r2SCAN+rVV10 gives GaCr3O4(OH)4 [R3m] a largest atom-resolved magnetic moment of 2.40 Bohr magnetons, a saturation magnetic polarisation J_s of 0.00 T and a lowest energy among non-FM spin configurations, referenced to FM of -8 meV per magnetic atom. DFT (r2SCAN) gives InLi2S4Sb [#13] an electronic dielectric constant of 11.20, a min. optical phonon freq. of -30 cm^-1, a max. Gamma-point phonon frequency (incl. LO/TO splitting) of 318 cm^-1, a greatest of the three principal refractive indices of 3.55 and an average In BEC of 5.28 e. DFT (r2SCAN) gives scandium aluminum oxide (ScAlO3) [#161] a clamped-ion permittivity ε_∞ computed with the r2SCAN functional of 3.90. In the lab, O3Sb2 (phase not stated) shows a formation enthalpy of -708.8 kJ/mol (298 K). DFT (r2SCAN) predicts that O3Sb2 [#62] has a formation enthalpy of -1.39 eV per atom. DFT (r2SCAN) predicts that lead tungsten oxide (Pb2WO5) [#15] has an atomic volume of 14.7 Å³/atom. r2SCAN+rVV10 with independent particles and r2SCAN+rVV10's gap, at 589 nm predicts that indium gallium telluride (InGaTe5) [#82] (gap: own, wavelength: 589, thickness: 500) has a 589 nm refractive index of 5.74 and an optical anisotropy Δn (589 nm) of 2.377. DFT (r2SCAN) predicts that calcium gold germanide (CaAu2Ge2) [#139] has a photon-energy span of the hyperbolic band of 0.00 eV, a metric chroma (C*) of 9, a CIE 1976 lightness (L*) of 73, an a* of -1, a CIELAB b* of -9 and a plasma energy (minimum over polarisation directions) of 5.24 eV. Experiment gives BiNbO4 (phase not stated) a density of 7.297 g/cm³ (from XRD lattice parameters). DFT (r2SCAN) predicts that bismuth niobium oxide (BiNbO4) [#13] has a crystallographic density D_x of 7.66 g/cm3, a ΔE vs. competing phases of 17 meV/atom and an E_coh of 5.63 eV per atom. DFT (r2SCAN) predicts that yttrium aluminum carbide (YAlC) [#63] has a Fermi velocity (RMS average) of 6.13 10⁵ m/s. r2SCAN+rVV10 predicts that yttrium nickel iodide (Y2Ni2I) [#63] (remark: the magnetic order is undecided) has a largest atom-resolved magnetic moment of 0.12 Bohr magnetons, a saturation magnetic polarisation J_s of 0.00 T, a magnitude of the spin polarization at the Fermi level of 0.0 % and a lowest energy among non-FM spin configurations, referenced to FM of 0.0 meV per magnetic atom. DFT (PBE) predicts that the Ti-Rh-Zn compound TiRhZn [#123] has a crystallographic density D_x of 8.10 g/cm3, a ΔE vs. competing phases of 4 meV/atom, an E_coh of 4.62 eV per atom and a Fermi-level density of states of 0.43 per eV per atom. hybrid DFT (HSE06) predicts that lithium cadmium oxide (LiCdO) [#164] has a crystallographic density D_x of 5.87 g/cm3. r2SCAN+rVV10 predicts that the Ca-Au-Bi compound CaAuBi [#216] has a formation enthalpy of -0.79 eV per atom. DFT (r2SCAN) gives rhenium ruthenium phosphide (ReRuP) [#62] a localised surface plasmon Q factor (−ε_1/ε_2) for 450 nm light of 0.00, a reflectivity R(λ = 450 nm) of 55 % and a polarization contrast in reflectance at 450 nm of 4 points. hybrid DFT (HSE06) predicts that Cs6FHTe2 [#225] has a calculated smallest valence-to-conduction band separation at the same k-point of 3.18 eV. r2SCAN+rVV10 gives sodium tantalum sulfide (Na3TaS4) [#114] a crystallographic density D_x of 3.48 g/cm3, a ΔE vs. competing phases of 19 meV/atom and an E_coh of 4.33 eV per atom. r2SCAN+rVV10 predicts that Cs2TlAsI6 [C2/m] has an atomic volume of 44.4 Å³/atom. Boltzmann equation in PET-MAD, on a structure that the potential relaxed and DFT didn't predicts that cesium hafnium fluoride (Cs2HfF6) [#225] (temperature: 300) has a MLIP-predicted mean relative line width of the phonon modes at room temperature from the Peierls-Boltzmann equation of 45.5 %. DFT (r2SCAN) gives Ba2P2Se6 [#14] a formation enthalpy of -1.21 eV per atom. DFT (r2SCAN) gives the Pt-Cd-In compound PtCdIn [#129] a formation enthalpy of -0.46 eV per atom. r2SCAN+D4 gives FO2Sb [#15] an atomic volume of 12.4 Å³/atom. hybrid DFT (HSE06) gives HTeY [#187] an atomic volume of 19.4 Å³/atom. r2SCAN+rVV10 gives Br2Cl2Th [#12] a net spin moment of 0.00 μB per atom. linear response in PBEsol gives palladium gold hydride (Pd2AuH2) [#139] an electron-phonon coupling strength of 0.94.